compound  space group  case  theory  remark  result
indium tin sulfide (In<sub>2</sub>SnS)  I-42d, no. 122  [110] axis strained uniaxially by +0.75%  PET-OMat-S (machine-learned potential)  without LO-TO splitting  highest-frequency Γ mode without LO–TO splitting 207 1/cm
LuAlCl6  C2  -  vdW-DF-cx  -  cell volume per atom 25.5 Å3/atom
AlPSSe3  P1  -  r2SCAN  -  K<sub>0</sub> 24 GPa
Mg2C  Fm-3m  -1.5% biaxial strain in the (001) plane  vdW-DF-cx  -  calculated band gap 0.68 eV
ordered ZnS<sub>0.25</sub>Se<sub>0.75</sub>  P3m1, no. 156  under biaxial strain of -1.5% in the (0001) plane  GW (G0W0 from HSE06)  -  calculated E<sub>g</sub>^dir 3.041 eV
ordered YHg<sub>0.75</sub>Zn<sub>0.25</sub>  P4/mmm, no. 123  external pressure of 8 GPa  vdW-DF3-opt1  -  D(E) averaged from about 0.2 eV below to about 0.2 eV above E<sub>F</sub> 1.073 states/eV per atom
strontium calcium sulfide (SrCa<sub>2</sub>S<sub>3</sub>)  P-3m1, no. 164  using the SrCa<sub>2</sub>Se<sub>3</sub> cell parameters  M11  -  calculated band gap 8.04 eV
yttrium gold germanide (YAu<sub>2</sub>Ge<sub>2</sub>)  I4/mmm, no. 139  -  r2SCAN  without LO-TO splitting  highest-frequency Γ mode without LO–TO splitting 285 1/cm